Calculated properties

1. trigonal Zn2AgAu2Sr in P-3m1, no. 164, (11-20) slab, 6.7 Å thin film: r²SCAN+D4 E_vac − EF 3.67 eV
2. hexagonal Cr2W in P63/mmc, no. 194, (10-10) slab, 8.2 Å thin film: PBEsol E_vac − EF 4.59 eV
3. orthorhombic Al2RhLa in Cmcm, no. 63, (110) slab, 11.8 Å thin film: PBEsol E_vac − EF 4.33 eV
4. tetragonal Ni4PdSc5 in P4/mmm, no. 123, (110) slab, 6.7 Å thin film: r²SCAN E_vac − EF 3.65 eV
5. cubic GaFeMnMo in F-43m, no. 216, (110) slab, 6.1 Å thin film: PBEsol E_vac − EF 4.83 eV
6. cubic BiNiSe in P213, no. 198, (001) slab, 9.2 Å thin film: PBEsol E_vac − EF 4.28 eV
7. tetragonal RuWTaTi in P4mm, no. 99, (110) slab, 17.7 Å thin film: PBEsol E_vac − EF 4.64 eV
8. orthorhombic Ga2CaSr2Ge2 in Immm, no. 71, (010) slab, 6.9 Å thin film: r²SCAN+SOC E_vac − EF 3.41 eV